DFT results

compound; symmetry; expt.; functional; result
CsLuO2; P63/mmc; CsLuO2 (phase not stated): density = 7.8 g/cm³; r2SCAN+rVV10; "theoretical density 8.06 g/cm³; signed distance to the hull of all other phases (positive above) -25 meV per atom; cohesive energy (E_coh) 5.68 eV/atom"
Cu2Ti5O11; C2/m; -; r2SCAN+U; "theoretical density 3.94 g/cm³; signed distance to the hull of all other phases (positive above) 68 meV per atom"
Zr5N6; P-3m1; -; r2SCAN; "theoretical density 6.64 g/cm³; cohesive energy (E_coh) 6.99 eV/atom; density of states at the Fermi level 0.148 per eV per atom"
Al4Si; I4/m; -; r2SCAN; "theoretical density 2.94 g/cm³; signed distance to the hull of all other phases (positive above) 119 meV per atom; cohesive energy (E_coh) 3.70 eV/atom; density of states at the Fermi level 0.40 per eV per atom"
GdBeGe; P63/mmc; -; r2SCAN; "theoretical density 7.16 g/cm³; signed distance to the hull of all other phases (positive above) -76 meV per atom; cohesive energy (E_coh) 4.62 eV/atom; density of states at the Fermi level 0.39 per eV per atom"
AsI3; P-3; "AsI3 (R-3): cohesive energy = 1.76 eV per atom (heats of formation); AsI3 (hexagonal, R-3): density = 4.73 g/cm³ (298 K)"; r2SCAN+rVV10; "theoretical density 4.91 g/cm³; cohesive energy (E_coh) 2.05 eV/atom"
SrGe; P212121; -; r2SCAN; "theoretical density 4.65 g/cm³; signed distance to the hull of all other phases (positive above) 68 meV per atom; cohesive energy (E_coh) 3.49 eV/atom"
AlV2Se4; Fd-3m; -; r2SCAN+rVV10; "theoretical density 5.00 g/cm³; signed distance to the hull of all other phases (positive above) 36 meV per atom; cohesive energy (E_coh) 4.49 eV/atom; density of states at the Fermi level 0.74 per eV per atom"